DFT results

Task: estimate the ωB97X-D3(BJ) result for gaseous Fe(C6H6)(C4H6) (name: (benzene)(butadiene)iron).
Answer: length of the shortest bond between central Fe and ligand C 1.992 Å, longest centre–ligand distance r_max(Fe–C) 2.088 Å and C4H6-Fe-C6H6 angle 174 degrees